MgCd2ZnS4 in Pm, +2.4% biaxial strain in the (001) plane, other dimensions held by PBEsol → calculated band-gap energy 1.47 eV
anti-CdI2-type Ti2O, external pressure of 2 GPa by PBEsol → change in cell volume -0.996 %